Sr3UO6 in R3, temperature: 300 / Boltzmann equation in PET-OMat, on a structure that the potential relaxed and DFT didn't / average phonon thermal conductivity at 300 K from Boltzmann transport with an ML potential: 2.72 W m⁻¹ K⁻¹ / lattice thermal conductivity (LTC) along the highest-LTC direction, MLFF-based BTE, 300 K: 3.03 W m⁻¹ K⁻¹ / Boltzmann-transport lattice thermal conductivity κl along the poorest-conducting direction at 300 K from a machine-learned force field: 2.08 W m⁻¹ K⁻¹ / κL,max/κL,min at 300 K (MLIP, BTE): 1.46 / average isotopically pure lattice thermal conductivity at 300 K (BTE, machine-learning potential): 2.72 W m⁻¹ K⁻¹ / mean relative phonon linewidth at 300 K (BTE, machine-learning potential): 4.0 %
BaCd2P2 in P-3m1, temperature: 300 / Boltzmann equation in PET-MAD, on a structure that the potential relaxed and DFT didn't / average phonon thermal conductivity at 300 K from Boltzmann transport with an ML potential: 5.62 W m⁻¹ K⁻¹ / lattice thermal conductivity (LTC) along the highest-LTC direction, MLFF-based BTE, 300 K: 6.00 W m⁻¹ K⁻¹ / Boltzmann-transport lattice thermal conductivity κl along the poorest-conducting direction at 300 K from a machine-learned force field: 4.86 W m⁻¹ K⁻¹ / κL,max/κL,min at 300 K (MLIP, BTE): 1.23 / average isotopically pure lattice thermal conductivity at 300 K (BTE, machine-learning potential): 5.88 W m⁻¹ K⁻¹ / mean relative phonon linewidth at 300 K (BTE, machine-learning potential): 1.1 %
CaZnAsF in P4/nmm, temperature: 300 / Boltzmann equation in PET-MAD, on a structure that the potential relaxed and DFT didn't / average phonon thermal conductivity at 300 K from Boltzmann transport with an ML potential: 2.91 W m⁻¹ K⁻¹ / lattice thermal conductivity (LTC) along the highest-LTC direction, MLFF-based BTE, 300 K: 3.46 W m⁻¹ K⁻¹ / Boltzmann-transport lattice thermal conductivity κl along the poorest-conducting direction at 300 K from a machine-learned force field: 1.81 W m⁻¹ K⁻¹ / κL,max/κL,min at 300 K (MLIP, BTE): 1.91 / average isotopically pure lattice thermal conductivity at 300 K (BTE, machine-learning potential): 2.92 W m⁻¹ K⁻¹ / mean relative phonon linewidth at 300 K (BTE, machine-learning potential): 3.0 %
Li2GeS3 (lithium metathiogermanate) in C2/m, temperature: 300 / Boltzmann equation in PET-MAD, on a structure that the potential relaxed and DFT didn't / average phonon thermal conductivity at 300 K from Boltzmann transport with an ML potential: 3.16 W m⁻¹ K⁻¹ / lattice thermal conductivity (LTC) along the highest-LTC direction, MLFF-based BTE, 300 K: 4.71 W m⁻¹ K⁻¹ / Boltzmann-transport lattice thermal conductivity κl along the poorest-conducting direction at 300 K from a machine-learned force field: 2.14 W m⁻¹ K⁻¹ / κL,max/κL,min at 300 K (MLIP, BTE): 2.20 / average isotopically pure lattice thermal conductivity at 300 K (BTE, machine-learning potential): 3.19 W m⁻¹ K⁻¹ / mean relative phonon linewidth at 300 K (BTE, machine-learning potential): 5.2 %
Cu2MgTiS4 in P-42m, temperature: 300 / Boltzmann equation in PET-MAD, on a structure that the potential relaxed and DFT didn't / average phonon thermal conductivity at 300 K from Boltzmann transport with an ML potential: 4.95 W m⁻¹ K⁻¹ / lattice thermal conductivity (LTC) along the highest-LTC direction, MLFF-based BTE, 300 K: 5.26 W m⁻¹ K⁻¹ / Boltzmann-transport lattice thermal conductivity κl along the poorest-conducting direction at 300 K from a machine-learned force field: 4.33 W m⁻¹ K⁻¹ / κL,max/κL,min at 300 K (MLIP, BTE): 1.21 / average isotopically pure lattice thermal conductivity at 300 K (BTE, machine-learning potential): 4.99 W m⁻¹ K⁻¹ / mean relative phonon linewidth at 300 K (BTE, machine-learning potential): 2.7 %
Y2Mg2ZnN4 in P63/mmc, temperature: 300 / Boltzmann equation in PET-MAD, on a structure that the potential relaxed and DFT didn't / average phonon thermal conductivity at 300 K from Boltzmann transport with an ML potential: 11.12 W m⁻¹ K⁻¹ / lattice thermal conductivity (LTC) along the highest-LTC direction, MLFF-based BTE, 300 K: 12.89 W m⁻¹ K⁻¹ / Boltzmann-transport lattice thermal conductivity κl along the poorest-conducting direction at 300 K from a machine-learned force field: 7.59 W m⁻¹ K⁻¹ / κL,max/κL,min at 300 K (MLIP, BTE): 1.70 / average isotopically pure lattice thermal conductivity at 300 K (BTE, machine-learning potential): 11.55 W m⁻¹ K⁻¹ / mean relative phonon linewidth at 300 K (BTE, machine-learning potential): 1.4 %
La2NBr3 in C2/c, temperature: 300 / Boltzmann equation in PET-MAD, on a structure that the potential relaxed and DFT didn't / average phonon thermal conductivity at 300 K from Boltzmann transport with an ML potential: 0.76 W m⁻¹ K⁻¹ / lattice thermal conductivity (LTC) along the highest-LTC direction, MLFF-based BTE, 300 K: 1.32 W m⁻¹ K⁻¹ / Boltzmann-transport lattice thermal conductivity κl along the poorest-conducting direction at 300 K from a machine-learned force field: 0.42 W m⁻¹ K⁻¹ / κL,max/κL,min at 300 K (MLIP, BTE): 3.11 / average isotopically pure lattice thermal conductivity at 300 K (BTE, machine-learning potential): 0.77 W m⁻¹ K⁻¹ / mean relative phonon linewidth at 300 K (BTE, machine-learning potential): 6.0 %
SrBi2Te4 in R-3m, temperature: 300 / Boltzmann equation in PET-MAD (on a structure that the potential relaxed and DFT didn't) / average phonon thermal conductivity at 300 K from Boltzmann transport with an ML potential: 1.70 W m⁻¹ K⁻¹ / lattice thermal conductivity (LTC) along the highest-LTC direction, MLFF-based BTE, 300 K: 2.20 W m⁻¹ K⁻¹ / Boltzmann-transport lattice thermal conductivity κl along the poorest-conducting direction at 300 K from a machine-learned force field: 0.60 W m⁻¹ K⁻¹ / κL,max/κL,min at 300 K (MLIP, BTE): 3.60 / average isotopically pure lattice thermal conductivity at 300 K (BTE, machine-learning potential): 1.70 W m⁻¹ K⁻¹ / mean relative phonon linewidth at 300 K (BTE, machine-learning potential): 2.3 %